First-principles data

* Sb4Se3Te3 in P-1: r²SCAN+D3(BJ) formation energy per atom -0.19 eV/atom
* tungsten trisulfide (WS3) in Pm-3m: DFT (PBE) formation energy per atom -0.01 eV/atom
* Sr2OCl2 in Cmmm: r2SCAN meta-GGA formation energy per atom -2.75 eV/atom
* Hg3S2Se in Cm: r2SCAN meta-GGA (remark: doubtful: it includes the strain energy of another functional's geometry) formation energy per atom -0.23 eV/atom
* Ag3Cu2NiSb2 in Amm2: PET-OMat-S (machine-learned potential) (remark: doubtful: it relaxed to a cell whose proportions differ from the given one's by over 8%) formation energy per atom 0.09 eV/atom
* BeSiAs2 in P-6m2: rev-vdW-DF2 formation energy per atom 0.45 eV/atom
* Pb2ZrSnO6 in Pmm2: DFT-LDA formation energy per atom -2.28 eV/atom
* LiPb2ReO6 in Fm-3m: rSCAN formation energy per atom -1.64 eV/atom